ZrAsTe (space group Immm) (pair: As Te) was studied in PET-MAD, in a cluster expansion on structures that the potential relaxed and DFT didn't (remark: or higher), where its temperature for complete loss of chemical long-range order from an MLIP cluster expansion (CE) equals 4000 K.